Calculated properties

formula & space group & case & theory & remark & result \\
\hline
(NH2 + H)/AlN(10-10) at full coverage (one NH2 atop each surface Al, one H atop each surface N) & - & band of the C-H stretch of CH2 bonded to C and N (the 3rd highest in wavenumber of 3 such; 4 modes per cell) at the reacting site after the step N-H* + Hf(NEtMe)4 → N-Hf(NEtMe)3* + HNEtMe, 0.9 nm² surface cell & DFT-PBEsol & not checked against measurements; the product may have lower forms & surface-normal component of the infrared intensity per cell 69 km/mol \\
o-hafnium dioxide & Pca2_1, orthorhombic & substitutional magnesium impurity at the hafnium site (MgHf) & r2SCAN with HSE06 band edges & - & zero-phonon line (ZPL) for electron capture at q = 0 4.76 eV; lattice relaxation energy for electron capture by the 0 charge state 3.92 eV; average phonon energy for electron capture in charge state 0 68 meV; lower limit of the Huang-Rhys parameter for electron capture at q = 0 58.0; classical barrier for nonradiative electron capture in the 0 charge state 0.04 eV \\
thermal ALD of Mo on Mo(321) from MoO2Br2, then Al(CH3)3 & - & doses: 10 Pa for 2 s then 100 Pa for 10 s, with 5 s purges & a mean-field microkinetic model on rev-vdW-DF2 (worse than guessing on published processes) & this model missed its lab check; every site acts as a step edge in the model; saturation is unsure, as dense layers rebuild the surface; no growth of Mo, with solid C favoured; that may be false, as this functional puts deposition too far uphill; not yet steady & net GPC (Mo, 100 °C) 0.0069 atoms/nm² \\
gaseous SiF4 & - & name: silicon tetrafluoride & B2GP-PLYP-D3(BJ)//ωB97X-D3(BJ) & the ion is at best metastable & electron affinity (adiabatic) -0.42 eV \\
a 5-atom Pt cluster on bare TaC(100) & - & lowest heaped or upright form & r2SCAN+rVV10 & - & minimum Pt–Pt distance within the cluster 2.67 Å; minimum distance to surface C atoms 1.98 Å; overall charge state of the cluster from Bader charge analysis -1.83 e; cluster-projected net spin moment, Hirshfeld scheme 0.0 μ_B; metal–support adhesion energy of the whole cluster, with the free cluster held in its adsorbed shape (positive if bound) 14.27 eV \\
a-Al2O3 (7.2 OH/nm²) & - & reaction MoCl5 → MoCl4* + Cl* at a full inhibitor layer of ethanol (bound by EtOH + OH* → C2H5O* + H2O; 5.4 per nm²), less one molecule per cell,, surface cell area 1.11 nm² & HSE06-D3(BJ)//r2SCAN+rVV10 & not checked against measurements; from a constrained structure, not a true saddle; one patch of a glass that a learned potential made; the slab has a lower form; the true top may be higher & ΔE_TS (vs. separated reactants) 1.12 eV; activation barrier from the adsorbed state 2.08 eV; transition-state destabilization by the inhibitor (positive if raised), inhibited minus uninhibited surface at their respective best sites 3.08 eV \\
gas-phase protolysis Ir(C2H4)2Cp + N2H4 → Ir(NH2NH)(C2H4)2 + CpH & - & - & ωB97X-D3(BJ) & - & entropy change from separated reactants to the transition state on the singlet potential energy surface at 298 K and 1 bar -182.4 J/(mol K); ΔE_ZPE (singlet TS minus separated reactants) -3.9 kJ/mol \\
amorphous In-Ga-Zn-O (In:Ga:Zn = 2:1:2) & - & O atom (bonded to 4 In; 3.66 Å from the defect) at an O vacancy (charge 0; the missing O was bonded to 2 In, 1 Ga and 1 Zn; nearest metals Zn at 1.5 Å, In at 1.9 Å, Ga at 2.5 Å, In at 2.6 Å and Zn at 3.1 Å) & LAK on r2SCAN geometries & such values missed their lab check; a learned potential made the glass & nuclear quadrupole coupling constant C_Q of ¹⁷O 1.65 MHz \\